GGA-PBEsol run on SiC, P substituting for Si (PSi) in a sheet, 2.78% P-doped finished: net spin magnetization integrated over the cell = 1 Bohr magnetons, maximum local spin moment = 0.123 Bohr magnetons